Simulation summary

Formula  Theory  Remark  Result
rhombohedral GeSb₂Te₄ (0001) covered by trigonal CaO₂H₂ (0001)  r²SCAN+rVV10  -  work of separation 0.211 J/m²; shortest distance across 2.56 Å; interface dipole -0.174 eV
Pnnm CaCl2(110) on R-3m KDyS2(10-14)  r²SCAN+rVV10  -  work of separation 0.585 J/m²; shortest distance across 2.84 Å; interface dipole 1.68 eV
P6/mmm HfB2(10-11) on F-43m ZnSe(110)  r²SCAN+rVV10  this method failed a lab check: work of separation  work of separation 1.44 J/m²
kesterite-type Cu₂ZnSnS₄ (100) covered by tetragonal CuAlS₂ (110)  r²SCAN+rVV10  -  work of separation 0.642 J/m²; shortest distance across 2.14 Å; interface dipole 0.509 eV
Fm-3m Pt(111) on Fddd TiGe2(111)  r²SCAN+rVV10  -  work of separation 3.60 J/m²; shortest distance across 2.31 Å; contact potential 1.34 eV
trigonal AgScSe₂ (101̄2) covered by rhombohedral CaGa₂As₂ (101̄4)  r²SCAN+rVV10  -  work of separation 1.08 J/m²; shortest distance across 2.50 Å; interface dipole -0.768 eV
Fddd TiSi2(001) on P42/mnm SnO2(100), fit 3  r²SCAN+rVV10  this method failed a lab check: work of separation  work of separation 2.64 J/m²
I4/mmm Pt2Si(112) on R-3m KNdS2(10-14)  r²SCAN+rVV10  this method failed a lab check: work of separation  work of separation 0.953 J/m²